CdAl4As4Se (R3m)
functional: HSE06
lattice thermal conductivity in its best direction at 300 K by the Boltzmann equation in HSE06: 21.79 W/(m K)